Calculated properties

| formula | space group | case | functional | lattice parameter a [Å] | unit cell dimension c [Å] | average distance from the dopant site to its 6 nearest neighbors [Å] | relative change in volume per atom [%] |
|---|---|---|---|---|---|---|---|
| Pd3CuSe6 | R3, rhombohedral | nickel replacing palladium (site 1 of 3), 1 of 12 replaced | DFT (r2SCAN) | 6.412 | 16.70 | 2.437 | -1.012 |